- diamond cubic Si (space group Fd-3m), Re in an interstitial position, charge 0, spin 1/2, about D2 symmetry, nucleus: Si with 4 Si at 2.35 to 2.39 Å and 1 Re at 2.72 Å, 2.72 Å from the atom with the most spin, mean of 2 alike, the higher in isotropic coupling's size of 2 such: hybrid DFT (HSE06) (remark: sensitive to the k-mesh) atomic spin population (Voronoi partitioning) 0.007 electrons, integrated s spin density inside the atomic PAW sphere -0.003 electrons, PAW-sphere p spin population of the atom -0.010 electrons, d contribution to the site's PAW-sphere spin magnetisation 0.007 electrons
- beta-Si3N4 (space group P63/m), C on Si's site next to C on Si's site, charge -1, spin 1/2, about C1 symmetry, nucleus: Si with 4 N at 1.72 to 1.76 Å, 2.77 Å from the atom with the most spin: r2SCAN on HSE06 geometries (remark: this charge is never the stable one) atomic spin population (Voronoi partitioning) 0.018 electrons
- rutile TiO2 (space group P42/mnm), Fe on Ti's site, charge +2, spin 2, about Cs symmetry, nucleus: Ti with 6 O at 1.86 to 2.08 Å, 2.98 Å from the atom with the most spin: PBEsol on HSE06 geometries atomic spin population (Voronoi partitioning) 0.005 electrons
- 4H-CSi (space group P63mc), C self-interstitial, 4H polytype, charge +1, spin 1/2, about C1 symmetry, nucleus: Si with 4 C at 1.83 to 1.88 Å, 2.58 Å from the atom with the most spin, mean of 2 alike: hybrid DFT (HSE06) atomic spin population (Voronoi partitioning) 0.033 electrons, integrated s spin density inside the atomic PAW sphere 0.007 electrons, PAW-sphere p spin population of the atom 0.016 electrons, d contribution to the site's PAW-sphere spin magnetisation 0.007 electrons